- hexagonal tantalum disilicide (0001) surface, 10.9 Å thick: r²SCAN work function Φ 4.17 eV; vs measured: TaSi2 (P6222): work function = 4.71 eV (298 K)
- Heusler InAu₂Lu: PET-OMat-S (machine-learned potential) heat of formation -0.68 eV atom⁻¹
- Pd₄LaSrAs₄ (010) surface (C2/m, No. 12), 6.5 Å thick: GGA-PBE (remark: doubtful: it includes the strain energy of another functional's geometry) E_surf 0.95 J/m^2
- BiSbSTe₂ (R3m, No. 160), 2D slab, 2L: PBE+D3(BJ) direction-averaged hole mass m_h (harmonic mean) 0.801 m_e
- RuMoSr₂Ba₂O₈ (Amm2, No. 38), neutral O vacancy defect (VO) (site 2 of 5), 28-site supercell: GGA-PBE largest displacement of a host atom 0.424 Å
- chalcopyrite silver thiogallate (110) surface (I4̄2d, No. 122), 6.0 Å thick: PBE+D3(BJ) (remark: doubtful: it includes the strain energy of another functional's geometry) E_surf 0.66 J/m^2
- bcc indium: r²SCAN DOS near E_F (about ±0.2 eV) 0.459 states/eV per atom, Fermi velocity averaged over the Fermi surface 15.45 10⁵ m/s
- TiPBr (P3m1, No. 156), Si dopant on a P site (SiP), on 1 of 9 sublattice sites: r2SCAN+D3(BJ) cell parameter a 3.523 Å, lattice parameter c 6.070 Å, average nearest-neighbor distance at the 3-coordinate dopant site 2.528 Å, lattice volume change on a per-atom basis -0.445 %
- ordered AlSb₀.₅P₀.₅ (P4̄m2, No. 115): PW91 direction-averaged hole mass m_h (harmonic mean) 0.230 m_e, largest normal-mode wavenumber at the simulation cell's Brillouin-zone center 373.9 1/cm, ΔH_mix relative to AlSb (F4̄3m) and AlP (F4̄3m) 73.73 meV atom⁻¹
- Mg2PCl (P-6m2): GGA-PBEsol heat of formation -0.95 eV atom⁻¹
- MoTaSe₄, neutral Mo vacancy defect (VMo) in a sheet, 36-site supercell: GGA-PBE work function Φ 5.38 eV
- ordered Cd₀.₅Zn₀.₅ (112̄0) surface (P6̄m2, No. 187), 10.2 Å thick: revPBE E_surf 0.53 J/m^2